First-principles data

r2SCAN gives Ti3Ga (space group Pmmn) a density of states within about 0.2 eV of the Fermi level of 0.762 states/eV per atom.